Simulation summary

Compound, Space group, Functional, Volume [Å³ per atom]
BeZnSe2, No. 160, r2SCAN, 19.9